Crystal, Space group, Functional, Remark, Result
LuBiO4, No. 13, SevenNet-l3i5 (machine-learned potential), doubtful, Voigt–Reuss–Hill shear modulus 23.03 GPa; VRH-averaged elastic modulus E 65.23 GPa; ν_VRH 0.416; polycrystalline P-wave velocity 4.088 km/s; vt (polycrystal) 1.548 km/s; ΘD (elastic) 222.9 K
Sc4ZrAu, P4/mmm, PET-OMat-S (machine-learned potential), -, Voigt–Reuss–Hill shear modulus 26.73 GPa; VRH-averaged elastic modulus E 70.75 GPa; stiffness matrix element C11 103.5 GPa; stiffness matrix element C12 42.06 GPa; stiffness matrix element C13 57.85 GPa; stiffness matrix element C33 80.37 GPa